When Al4TeS3Se2 in Cm, no. 8 is calculated with DFT-PBEsol, the V/N is 26 A^3/atom. We ran DFT-r2SCAN on LiB6C in Amm2, no. 38 and found that its V/N is 7 A^3/atom. When HfZrI4Cl2 in C2, no. 5 is calculated with rev-vdW-DF2, the V/N is 34 A^3/atom. We ran vdW-DF2 on SrMgAl3Si in P3m1 and found that its V/N is 23 A^3/atom. We ran DFT-PBEsol on Co2IrCu2Al3 in Pmm2, no. 25 and found that its V/N is 12 A^3/atom. When Rh4Cu in I4/m, no. 87 is calculated with DFT-r2SCAN, the V/N is 13 A^3/atom. When In6Al2Sb5PAs2 in Imm2, no. 44 is calculated with PET-OMAD-S+D3(BJ) (machine-learned potential), the V/N is 29 A^3/atom. When BaAgCuSeS in C2/m, no. 12 is calculated with MACE-MPA-0 (machine-learned potential), the V/N is 24 A^3/atom. We ran r²SCAN+SOC on Pt2CuGa in I4/mmm and found that its V/N is 14 A^3/atom. We ran DFT-PBEsol on Sr2BaBN3 in P4/mmm, no. 123 and found that its V/N is 19 A^3/atom. When CrMo5Ge2 in P-4m2, no. 115 is calculated with DFT-PBEsol, the V/N is 14 A^3/atom. We ran DFT-r2SCAN on Be6NiZn in R-3m, no. 166 and found that its V/N is 9 A^3/atom. We ran DFT-r2SCAN on Ti2AlC in R3m, no. 160 and found that its V/N is 14 A^3/atom. When SrAg3Ga2 in C2/m, no. 12 is calculated with DFT-r2SCAN, the V/N is 21 A^3/atom. We ran MACE-MPA-0+D3(BJ) (machine-learned potential) on Sn2S3Se in Cm, no. 8 and found that its V/N is 23 A^3/atom. When Ta2Co3Al3 in P-4m2, no. 115 is calculated with PET-OMat-S (machine-learned potential), the V/N is 14 A^3/atom.